First-principles data

crystal & symmetry & system & functional & remark & result \\
\hline
Cu2HfZr2S8 & C2/m & - & OFR2 & - & density of states within about 0.4 eV of the Fermi level 0.395 states/eV per atom \\
TaAu$_6$Ni intermetallic & P4/mmm, No. 123 & - & vdW-DF2 & - & density of states within about 0.4 eV of the Fermi level 1.298 states/eV per atom \\
Mn$_2$Fe$_3$Pt$_3$ intermetallic & R3m, No. 160 & at p = 12 GPa & r2SCAN & - & density of states within about 0.4 eV of the Fermi level 0.580 states/eV per atom; largest spin moment on one atom 3.651 μB \\
Ta$_8$Ni$_3$Pt intermetallic & P422, No. 89 & - & PBEsol & - & density of states within about 0.4 eV of the Fermi level 0.870 states/eV per atom \\
RhIn$_2$ intermetallic & Fmmm, No. 69 & - & PBEsol & doubtful: it relaxed to a cell whose proportions differ from the given one's by over 8% & density of states within about 0.4 eV of the Fermi level 0.510 states/eV per atom; shear modulus (Hill average) 42.18 GPa; Young's modulus (Hill average) 111.9 GPa; energy relative to the Fm-3m structure -7.75 meV/atom; Poisson's ratio (Hill average) 0.326; longitudinal speed of sound in a polycrystal 4.296 km/s \\
IrCoPbO$_6$ (iridium cobalt lead oxide) & P$\bar{3}$1m, No. 162 & - & mBEEF & - & density of states within about 0.4 eV of the Fermi level 0.607 states/eV per atom; spin polarisation near the Fermi level 19.21 %; largest spin moment on one atom 0.330 μB \\
Ta2WN3 & P3 & -4.5% biaxial strain in the (0001) plane & r2SCAN & - & density of states within about 0.4 eV of the Fermi level 0.370 states/eV per atom; energy relative to the unstrained cell 97.60 meV/atom; mean in-plane stress, positive in tension -31.42 GPa \\
Ti$_3$VC$_2$P$_2$ & P$\bar{3}$m1, No. 164 & uniaxially strained by +1.2% along [0001] & HSE06 & - & density of states within about 0.4 eV of the Fermi level 0.335 states/eV per atom; energy relative to the unstrained cell 1.951 meV/atom; uniaxial stress, positive in tension 3.891 GPa \\
MoSeTe & Pm, No. 6 & -0.5% (001) biaxial strain & MS1 & - & density of states within about 0.4 eV of the Fermi level 0.269 states/eV per atom \\
Nb$_2$Sn$_3$SSe$_9$ & P3m1, No. 156 & - & r2SCAN & - & density of states within about 0.4 eV of the Fermi level 0.282 states/eV per atom \\
Co$_5$Ga$_6$ intermetallic & Immm, No. 71 & uniaxially strained by -2% along [100] & PBEsol & - & density of states within about 0.4 eV of the Fermi level 0.553 states/eV per atom; energy relative to the unstrained cell 3.847 meV/atom; uniaxial stress, positive in tension -4.845 GPa \\
Zr$_4$Ti$_4$ZnAg$_3$ intermetallic & I4mm, No. 107 & - & rVV10 & - & density of states within about 0.4 eV of the Fermi level 0.981 states/eV per atom \\
Cd$_4$MnPd$_5$ intermetallic & P4/mmm, No. 123 & ferromagnetic (100) planes stacked antiferromagnetically & r2SCAN & - & density of states within about 0.4 eV of the Fermi level 0.288 states/eV per atom; largest spin moment on one atom 4.017 μB \\
W$_2$TiMoSe$_8$ (tungsten titanium molybdenum selenide) & Pmm2, No. 25 & - & LDA & - & density of states within about 0.4 eV of the Fermi level 0.347 states/eV per atom \\
TiVRh intermetallic & P2/c, No. 13 & - & r2SCAN+SOC & - & density of states within about 0.4 eV of the Fermi level 0.970 states/eV per atom \\
Co$_2$Pt$_3$Pd$_2$ intermetallic & C2/m, No. 12 & in the ferromagnetic phase & PBEsol & - & density of states within about 0.4 eV of the Fermi level 1.146 states/eV per atom; spin polarisation near the Fermi level -40.51 %; largest spin moment on one atom 2.000 μB \\
Cu$_2$SnTe$_3$ (copper tin telluride) & P2$_1$/m, No. 11 & constrained to the Cu$_2$TiTe$_3$ lattice & LDA & - & density of states within about 0.4 eV of the Fermi level 0.507 states/eV per atom \\
MnIrCoAl intermetallic & P4/nmm, No. 129 & - & PBEsol & - & density of states within about 0.4 eV of the Fermi level 0.690 states/eV per atom; spin polarisation near the Fermi level 77.44 %; largest spin moment on one atom 2.977 μB; energy relative to the F-43m order 51.03 meV/atom \\
YIrAgAl$_5$ intermetallic & C2/m, No. 12 & - & HSE06 & - & density of states within about 0.4 eV of the Fermi level 0.278 states/eV per atom \\
ScPtCo$_2$ intermetallic & P4/mmm, No. 123 & parallel spin configuration & LDA & - & density of states within about 0.4 eV of the Fermi level 1.279 states/eV per atom; spin polarisation near the Fermi level -49.03 %; largest spin moment on one atom 1.213 μB \\
Ni5In2 & Cccm & -1.5% biaxial strain in the (001) plane & PBEsol & - & density of states within about 0.4 eV of the Fermi level 0.960 states/eV per atom; energy relative to the unstrained cell 4.778 meV/atom; mean in-plane stress, positive in tension -4.045 GPa \\
Ca$_2$FeO$_3$Br & P4/nmm, No. 129 & - & r2SCAN & not the ground state & density of states within about 0.4 eV of the Fermi level 0.140 states/eV per atom; spin polarisation near the Fermi level -54.83 %; largest spin moment on one atom 3.751 μB \\
Ga$_2$AlN$_2$Sb & P6$_3$mc, No. 186 & at p = 0.5 GPa & rev-vdW-DF2 & doubtful & density of states within about 0.4 eV of the Fermi level 0.203 states/eV per atom \\
Y$_2$Co$_2$O$_5$ (yttrium cobalt oxide) & P4$_2$/m, No. 84 & - & LDA+U & - & density of states within about 0.4 eV of the Fermi level 0.242 states/eV per atom; spin polarisation near the Fermi level 51.26 %; largest spin moment on one atom 1.891 μB \\
ZrTi4Se10 & P-3m1 & at 2 GPa & HSE06+D3(BJ) & - & density of states within about 0.4 eV of the Fermi level 0.181 states/eV per atom \\
Pd$_4$In$_3$ intermetallic & R$\bar{3}$, No. 148 & - & HSE12s & - & density of states within about 0.4 eV of the Fermi level 0.283 states/eV per atom \\
Ca2AlGaN2 & I-4m2 & - & HSE06 & doubtful & density of states within about 0.4 eV of the Fermi level 0.102 states/eV per atom \\
FeAg$_3$F$_7$ (iron silver fluoride) & Cmmm, No. 65 & applied [100]–[001] shear of +5.4% & LAK & - & density of states within about 0.4 eV of the Fermi level 0.334 states/eV per atom; spin polarisation near the Fermi level 62.45 %; largest spin moment on one atom 4.285 μB \\
HfZrNb$_2$Ga$_2$ intermetallic & I4mm, No. 107 & - & LDA & - & density of states within about 0.4 eV of the Fermi level 0.775 states/eV per atom \\
SrPtAl intermetallic & P2$_1$3, No. 198 & constrained to the SrPtGa lattice & BEEF-vdW & - & density of states within about 0.4 eV of the Fermi level 0.518 states/eV per atom \\
Cr$_3$MnSe$_8$ (chromium manganese selenide) & R$\bar{3}$m, No. 166 & - & rev-vdW-DF2 & - & density of states within about 0.4 eV of the Fermi level 0.562 states/eV per atom; spin polarisation near the Fermi level 63.42 %; largest spin moment on one atom 2.947 μB \\
Ag$_2$Cu$_2$O$_3$ (silver copper oxide) & I4$_1$/amd, No. 141 & - & PBEsol & doubtful & density of states within about 0.4 eV of the Fermi level 0.422 states/eV per atom; largest spin moment on one atom 0.146 μB \\